Simulation summary

Q: What does MS0 give for CaAl2Si2O8 (CAS2) [#147]?
A: The mean electron effective mass is 0.47 m_e.

Q: What does TASK give for Sr2ScTaO6 [#87]?
A: The mean electron effective mass is 0.73 m_e.

Task: estimate the DFT-HSE06 result for InAlO3 [#31].
Answer: mean electron effective mass 0.40 m_e

Q: What does DFT (LDA) give for Ba2AuN [#166] (remark: doubtful)?
A: The mean electron effective mass is 0.21 m_e.

Task: estimate the r2SCAN+rVV10 result for SnGeSi2O8 [#12].
Answer: mean electron effective mass 0.33 m_e

Q: What does vdW-DF give for BaSrPBr [R3m]?
A: The mean electron effective mass is 0.66 m_e.

Task: estimate the DFT-r2SCAN result for MgAg2SiSe4 [I-42m].
Answer: mean electron effective mass 0.17 m_e

Q: What does LMBJ give for CdPSeS2 [#12]?
A: The mean electron effective mass is 0.35 m_e.

Task: estimate the optB88-vdW result for Ba4CaTe5 [#166].
Answer: mean electron effective mass 0.31 m_e

Task: estimate the MS0 result for KNaCdSnS4 [#82].
Answer: mean electron effective mass 0.34 m_e

Q: What does DFT-r2SCAN give for Cs2NiF5 [#123] (remark: doubtful)?
A: The mean electron effective mass is 9.20 m_e.

Q: What does DFT-PBEsol give for Cs3Au2I [Immm]?
A: The mean electron effective mass is 0.47 m_e.